DFT results

| crystal | space group | case | functional | remark | result | experimental value |
|---|---|---|---|---|---|---|
| cubic TiRuFeGe(110) | F-43m | 6.2 Å film | r²SCAN | doubtful | highest spin magnetic moment among all atomic sites 2.476 μ_B | - |
| tetragonal IrPt2Ni9 | P4/mmm | - | GAM | - | DOS within ~0.4 eV of EF 1.365 states/eV per atom; degree of spin polarisation around EF -64.84 %; highest spin magnetic moment among all atomic sites 0.960 μ_B | - |
| trigonal Ti3WAl2C2(11-20) | P3m1 | 7.5 Å film | HSE03 | - | theoretical electronic band gap 0.00 eV | - |
| Zr2S3Se | Pmn21 | sheet, 1 layer | HSEsol | - | theoretical electronic band gap 1.53 eV | - |
| monoclinic Sr4BiBr5 | C2/m | - | HSE | - | heat of formation -2.05 eV atom⁻¹ | - |
| VSnSSe3 | Pm | - | r²SCAN | - | DOS within ~0.2 eV of EF 0.392 states/eV per atom; degree of spin polarisation around EF 61.62 %; highest spin magnetic moment among all atomic sites 1.345 μ_B | - |
| tetragonal hafnium titanate (HfTiO4) | P-42_1m | N-on-O substitution (next to 2 Hf and 1 Ti), 1 in 16 | B3LYP | doubtful | theoretical widest DOS gap near the Fermi level EF 2.469 eV | HfTiO4 (orthorhombic, Pbcn): optical gap 3.42 eV (film, as deposited, indirect allowed transition, XPS Hf:Ti 0.48:0.52, optical absorption) |
| orthorhombic TiCoSn(100) | Pnma | 12.4 Å film | SevenNet-l3i5 (machine-learned potential) | - | surface energy σ 1.44 J/m2 | - |
| monoclinic TiMo3S5Se3 | Cm | neutral antisite Se on the S sublattice (site 2 of 5), 24-atom cell | r2SCAN+D3(BJ)-ATM | - | DOS within ~0.4 eV of EF 0.276 states/eV per atom | - |
| tetragonal Ca2Ir4ZnP3 | P-4m2 | neutral vacancy on the Ir sublattice (site 2 of 3), 30-atom cell | HSE | - | DOS within ~0.4 eV of EF 0.332 states/eV per atom | - |
| imiterite (Ag2HgS2) | P21/c | (010) surface, 3.9 Å film | r2SCAN+SOC | - | electron affinity 3.86 eV | - |
| Nb2AsP | Imm2 | - | r²SCAN | - | DOS within ~0.4 eV of EF 0.238 states/eV per atom | - |